Calculated properties

Within MACE-MPA-0 (machine-learned potential), MgZnPt2O6 (space group R3) is found to have a bulk elastic modulus of 182 GPa.
Within vdW-DF2, BaCu2Ga2 (space group I4/mmm) is found to have an electronic density of states near the Fermi level (within about 0.2 eV) of 0.619 states/eV per atom.
Within DFT-r2SCAN, Zn4InGaO7 (space group P6_3/mmc) (biaxial ε∥ = +2.4%, (0001) plane) is found to have a total (electronic + ionic) dielectric constant of 11.
Within LAK, Fe2P-type Pt2Ge (space group P-62m) (remark: doubtful: it includes the strain energy of another functional's geometry) is found to have a formation energy from the elements of -0.4 eV atom⁻¹.
Pd2CuSn4 (space group R-3m) (3 GPa) was studied in DFT-r2SCAN, where its volume change equals -2.968 %.
Within HISS+SOC, Ag2Au3Zn (space group P4/mmm) is found to have an average volume per atom of 17 Å3/atom.
Within PET-OMat-S (machine-learned potential), Cu3PtNi2 (space group P3m1) is found to have a VRH shear modulus G of 70.11 GPa, a modulus of elasticity (Hill average) of 185.7 GPa, a C11 of 304.3 GPa, a C12 of 122.8 GPa, a C13 of 111.9 GPa and a C33 of 285.8 GPa.
Within DFT-HSE06, In2PtAg (space group P4/mmm) is found to have a lowest zone-centre optic mode frequency (negative when imaginary) of 59.69 1/cm.
Ti3Ir2NiAl3 (space group P-62m) (biaxial ε∥ = +3%, (0001) plane) was studied in MACE-MPA-0 (machine-learned potential), where its lowest zone-centre optic mode frequency (negative when imaginary) equals 60.51 1/cm.
Within DFT-r2SCAN, Ca2In4S7O (space group R3m) is found to have a formation energy from the elements of -1.3 eV atom⁻¹.
Within DFT-PBEsol, YBiO4 (space group I4_1/amd) is found to have an electron effective mass of 0.23 m_0.
Mo2Cr3Fe (space group R-3m) was studied in DFT-r2SCAN, where its unit-cell parameter a equals 4.693 Å, its length of lattice vector c equals 11.88 Å, its calculated density equals 8.876 g/cm3, its mean nearest-neighbor separation equals 2.492 Å, its shortest Cr–X distance (X in the first shell) equals 2.347 Å and its maximum first-shell Cr–neighbour separation r_max equals 2.399 Å.
Within DFT-HSE06, Ca2Zn3Se4Te (space group Imm2) is found to have a calculated energy gap of 1.9 eV.
Mg2CdBN3 (space group P63/mmc) was studied in DFT-r2SCAN, where its calculated density equals 3.705 g/cm3, its mean nearest-neighbor separation equals 1.780 Å, its unit-cell parameter a equals 3.680 Å, its length of lattice vector c equals 16.35 Å and its mean distance d_avg of the 3 nearest atoms from the Cd site equals 2.124 Å.
Sr6SnGeNF (space group F-43m) was studied in r²SCAN0, where its calculated energy gap equals 1.1 eV.
Within DFT-PBEsol, HfS (space group P6_3/mmc) is found to have an electronic density of states near the Fermi level (within about 0.4 eV) of 0.303 states/eV per atom and a maximum zone-centre vibrational frequency of the computational cell of 346.6 1/cm.